Simulation summary

## formation of solid TiSi2 from gaseous Ti(N(CH3)2)4 and 6 SiH2Cl2 with 4 SiHCl3, 4 CH3NCH2 and 6 H2 as gaseous by-products
CCSD(T) with measured sublimation enthalpies and rev-vdW-DF2's formation energy of the solid results
reaction enthalpy at 298 K: 3.56 eV

## balanced reaction WCl6(g) + 3 CH3CH(CH3)OH(g) ⟶ W(s) + 6 HCl(g) + 3 CH3C(CH3)O(g)
CCSD(T) with measured sublimation enthalpies results
reaction enthalpy at 298 K: 1.69 eV

## Co(CH2CHCH2)(CO)3 + H2O2 reaction Co(CH2CHCH2)(CO)3(g) + 3 H2O2(g) → Co(s) + 3 CO2(g) + 3 CO(g) + 11/2 H2(g)
ωB97M-V with measured sublimation enthalpies results
remark: this method missed its lab check
reaction enthalpy at 298 K: -8.36 eV

## reaction Ru(CH3)Cp(CO)2(g) + 8 CH3CH(CH3)OH(g) → Ru(s) + 8 CH3C(CH3)O(g) + 2 CO(g) + 6 CH4(g)
ωB97M-V with measured sublimation enthalpies results
remark: this method missed its lab check
reaction enthalpy at 298 K: -0.67 eV

## reaction Cu(hfac)(cod)(g) + 8 O3(g) + 5/2 H2(g) → Cu(s) + cod(g) + 5 CO2(g) + 8 O2(g) + 6 HF(g), cod: 1,5-cyclooctadiene, hfac: hexafluoroacetylacetonate
ωB97M(2) with measured sublimation enthalpies results
remark: the same calculation in ωB97M-V missed its lab check
reaction enthalpy at 298 K: -34.76 eV

## reaction Ir(hfac)(CO)2(g) + 1/4 B2H6(g) → Ir(s) + 1/2 BH2OC(CF3)(CHC(CF3)(O))(g) + 1/2 Hhfac(g) + 2 CO(g), Hhfac: hexafluoroacetylacetone (enol), hfac: hexafluoroacetylacetonate
ωB97M-V with measured sublimation enthalpies results
remark: this method missed its lab check
reaction enthalpy at 298 K: 0.13 eV

## the reaction Mo(C6H6)2(g) + 10 O3(g) → Mo(s) + 12 CO2(g) + 6 H2O(g)
ωB97M(2) with measured sublimation enthalpies results
remark: the same calculation in ωB97M-V missed its lab check
reaction enthalpy at 298 K: -84.38 eV

## reaction Ni(tmeda)Cl2(g) + CH3CH(CH3)OH(g) → Ni(s) + tmeda(g) + CH3C(CH3)O(g) + 2 HCl(g), tmeda: tetramethylethylenediamine
ωB97M(2) with measured sublimation enthalpies results
remark: the same calculation in ωB97M-V missed its lab check
reaction enthalpy at 298 K: 2.06 eV